ordered RbTe0.5Se0.5S2 (P1); MGGAC (remark: doubtful); reciprocal of the direction-averaged inverse hole effective mass 2.243 m₀
ordered Lu2Zr1.5Ti0.5O7 (R-3m); DFT-r2SCAN (remark: doubtful); reciprocal of the direction-averaged inverse hole effective mass 1.287 m₀